{"compound": "S₂Se₄Sn₃", "space_group": "C2/m, no. 12", "system": "sheet, 1 layer", "method": "HSE06@PBE", "ionization energy [eV]": 6.76}